Computed values

compound	case	method	remark	thermochemical threshold energy at 0 K [eV]
dissociative electron capture by In(O2CH) to form In + O2CH⁻ in the gas phase	-	ωB97M-V//ωB97X-D3(BJ)	not checked against measurements	1.01
gas-phase DEA reaction TaCl4(OSiH3) + e⁻ → TaCl3(OSiH3)⁻ + Cl	-	ωB97M-V//ωB97X-D3(BJ)	not checked against measurements; far from the other functionals; spin-contaminated	1.99
the gas-phase dissociative ionization e⁻ + MoMeF3 → MoF3 + CH3⁺ + 2 e⁻	-	PBE0-D3(BJ)//ωB97X-D3(BJ)	not checked against measurements	12.25
gas-phase fragmentation of GaCl2(NC4H8) into separated NC4H8⁺ (isomerized) and GaCl2⁻ ions by inelastic electron scattering	ligand: pyrrolidino	B2GP-PLYP-D3(BJ)//ωB97X-D3(BJ)	not checked against measurements	5.36
gas-phase dissociative electron attachment e⁻ + SnMe(OH)2 → Sn(OH)2⁻ + CH3	-	CCSD(T)//ωB97X-D3(BJ)	not checked against measurements	0.21
the gas-phase dissociative ionization e⁻ + GeH2(OMe2) → GeH(OMe2) + H⁺ + 2 e⁻	-	ωB97M-V//ωB97X-D3(BJ)	not checked against measurements	16.45
Cl⁺ fragment ion production via e⁻ + InCl2(NiPr2) → InCl(NiPr2) + Cl⁺ + 2e⁻ in the gas phase	-	ωB97M-V//ωB97X-D3(BJ)	not checked against measurements	16.85
gas-phase EI fragmentation AsF2Cl + e⁻ → [AsF2]⁺ + Cl + 2e⁻	-	PBE0-D3(BJ)//ωB97X-D3(BJ)	not checked against measurements	12.63
gas-phase dissociative ionization e⁻ + MeCN → CH2CN⁺ + H + 2 e⁻	parent molecule: acetonitrile	ωB97M-V//ωB97X-D3(BJ)	-	14.28
Br⁻ formation from gaseous SiBr3I by electron-induced ion-pair dissociation, leaving SiBr2I⁺	-	B2GP-PLYP-D3(BJ)//ωB97X-D3(BJ)	not checked against measurements	7.83
gas-phase ion-pair formation e⁻ + Si(OMe)2(OtBu) → Si(OMe)2⁺ + OtBu⁻ + e⁻	-	r2SCAN-D4//ωB97X-D3(BJ)	not checked against measurements	9.55
gas-phase ion-pair formation e⁻ + Si(tBu)F2 → Si(tBu)F⁺ + F⁻ + e⁻	-	r2SCAN-D4//ωB97X-D3(BJ)	not checked against measurements	9.98
the gas-phase ion-pair formation e⁻ + SiF2(OSiMe3) → SiF(OSiMe3)⁺ + F⁻ + e⁻	-	B2GP-PLYP-D3(BJ)//ωB97X-D3(BJ)	not checked against measurements	10.19
the gas-phase dissociative electron attachment e⁻ + SiCl3(OiPr) → SiCl3⁻ + OiPr	-	PBE0-D3(BJ)//ωB97X-D3(BJ)	not checked against measurements	2.03
the gas-phase dissociative ionization e⁻ + RhI2 → RhI⁺ + I + 2 e⁻	-	r2SCAN-D4//ωB97X-D3(BJ)	not checked against measurements; includes a large, rough spin-orbit shift; a ground state's spin is unsure	10.50
gas-phase dissociative ionization e⁻ + GaMe2(dmp) → GaMe(dmp)⁺ + CH3 + 2 e⁻	dmp: 3-dimethylaminopropyl	B2GP-PLYP-D3(BJ)//ωB97X-D3(BJ)	not checked against measurements	7.93
gas-phase dissociative electron attachment e⁻ + AlMe2(hfac) → AlMe2⁻ + hfac	hfac: hexafluoroacetylacetonato	PBE0-D3(BJ)//ωB97X-D3(BJ)	not checked against measurements	5.06
Br⁻ formation from gaseous MoBr2(CO) by electron-induced ion-pair dissociation, leaving MoBr(CO)⁺	-	r2SCAN-D4//ωB97X-D3(BJ)	not checked against measurements	7.80
the gas-phase ion-pair formation e⁻ + Al(CH2SiMe3)Cl2 → AlCl2⁻ + CH2SiMe3⁺ (rearranged) + e⁻	-	B2GP-PLYP-D3(BJ)//ωB97X-D3(BJ)	not checked against measurements	7.83
gas-phase dissociative attachment (e + IrO2(OH)2 → OH + IrO2(OH)⁻)	-	r2SCAN-D4//ωB97X-D3(BJ)	not checked against measurements	-0.18
gas-phase ion-pair formation e⁻ + Ru(allyl)Br(CO)3 → Ru(allyl)Br(CO)2⁻ + CO⁺ + e⁻	-	ωB97M-V//ωB97X-D3(BJ)	not checked against measurements	13.65
the gas-phase dissociative ionization e⁻ + SiEt(OMe)3 → SiEt(OMe)2⁺ + OCH3 + 2 e⁻	-	ωB97M-V//ωB97X-D3(BJ)	not checked against measurements	11.00
gas-phase dissociative ionization e⁻ + Si(NH2)(NMe2) → Si(NMe2)⁺ + NH2 + 2 e⁻	-	ωB97M-V//ωB97X-D3(BJ)	not checked against measurements	10.51
gas-phase ion-pair formation e⁻ + TaCl3(OMe) → TaCl3⁻ + OCH3⁺ (rearranged) + e⁻	-	ωB97M-V//ωB97X-D3(BJ)	not checked against measurements; a ground state's spin is unsure	10.30
dissociative electron ionisation of isolated Si(NH3) (products: Si, NH3⁺, 2 e⁻)	-	PBE0-D3(BJ)//ωB97X-D3(BJ)	not checked against measurements	11.10
gas-phase dissociative ionization e⁻ + WCp(CO)(NO) → W(CO)(NO) + Cp⁺ + 2 e⁻	-	r2SCAN-D4//ωB97X-D3(BJ)	not checked against measurements; the double hybrid and the other functionals disagree; a ground state's spin is unsure	13.05
the gas-phase dissociative electron attachment e⁻ + TiEtCl2 → TiCl2 + C2H5⁻	-	ωB97M-V//ωB97X-D3(BJ)	not checked against measurements	2.55
the gas-phase dissociative ionization e⁻ + RuCl2Br2 → RuCl2Br + Br⁺ + 2 e⁻	-	r2SCAN-D4//ωB97X-D3(BJ)	not checked against measurements	13.96
gas-phase dissociative electron attachment e⁻ + GaMe2(SiMe3) → GaMe(SiMe3) + CH3⁻	-	PBE0-D3(BJ)//ωB97X-D3(BJ)	not checked against measurements	3.08
the gas-phase dissociative ionization e⁻ + Ge(O)Me → GeO + CH3⁺ + 2 e⁻	-	B2GP-PLYP-D3(BJ)//ωB97X-D3(BJ)	not checked against measurements	10.18
gas-phase dissociative ionization e⁻ + AlMe2(tBu) → AlMe(tBu) + CH3⁺ + 2 e⁻	-	CCSD(T)//ωB97X-D3(BJ)	not checked against measurements	13.31
the gas-phase dissociative ionization e⁻ + GeHBr → GeH + Br⁺ + 2 e⁻	-	PBE0-D3(BJ)//ωB97X-D3(BJ)	not checked against measurements	15.25